## InGaSb2 (I-42d)
HSE06 hybrid DFT results
calculated minimum direct energy gap: 0.462 eV
measured: Ga0.5In0.5Sb (alloy, F-43m): band gap = 0.43 eV

## Al3As2Sb (P63mc), (10-10) surface, 10.7 Å film
DFT (PBEsol) results
calculated minimum direct energy gap: 0.783 eV

## InGa2AlO6 (C2/c)
DFT (PBEsol) results
calculated minimum direct energy gap: 2.038 eV

## Pb3Sn2S2Se3 (R3m)
HSE06 hybrid DFT results
calculated minimum direct energy gap: 0.341 eV

## ordered AgCl0.5Br0.5 (I-42d), (110) surface plane, slab thickness = 10.6 Å
HSE06 hybrid DFT results
calculated minimum direct energy gap: 2.739 eV

## NaMgSb (P4/nmm), (101) surface plane, slab thickness = 11.8 Å
r²SCAN+D4 results
calculated minimum direct energy gap: 0.929 eV

## SnGe2Te3 (P3m1)
HISS results
calculated minimum direct energy gap: 0.995 eV

## BaAg2GeS4 (I222), (001) surface plane, slab thickness = 11.9 Å
HISS results
calculated minimum direct energy gap: 2.805 eV